Calculated properties

SrYScTe4 (Pnma) by r²SCAN → r2SCAN full-QHA average linear CTE at 300 K 14.1 10⁻⁶/K, fraction of the positive contribution to thermal expansion canceled by modes with negative Grüneisen parameters at 300 K (r2SCAN) 0.00 %
Fe5GaGe2 (I4/mmm) by r²SCAN → compression modulus 133 GPa
BeAl2O4 (Pnma) by HSE → calculated Eg 8.3 eV; vs experimental value: band gap = 9.0 eV (approximate value)
Y3Cu4Si4 (Immm) by r²SCAN → width of the photon-energy range with indefinite permittivity 0.00 eV, C* value in CIELAB colour space 2, CIELAB L* 74, red–green coordinate a* 2, CIE 1976 colour parameter b* -1, smallest principal plasma frequency ħω_p 2.43 eV
Ag2CdGeS4 (Pmn21) by r2SCANh → calculated Eg 1.7 eV; vs experimental value: Ag2CdGeS4 (orthorhombic, Pna2_1, Pna21): band gap = 2.32 eV
CuHg2BS4 (I-4) by r2SCAN+rVV10 → elastic shear modulus 29 GPa, Young's modulus 78 GPa
brookite TiO2 (Pbca) by HSE → calculated min. direct gap 3.91 eV, ρ 4.16 g/cc, decomposition energy (negative if stable) 17 meV atom⁻¹; vs experimental value: band gap = 3.3 eV (brookite, approximate value), density = 4.119 g/cm³ (brookite, 298 K, X-ray diffraction)
ScHfGe4 (Amm2), compare: mixture by RPBE → volume V from the Hammer–Hansen–Nørskov functional (RPBE) 18.79 Å3/atom, ΔEf (RPBE) -0.487 eV per atom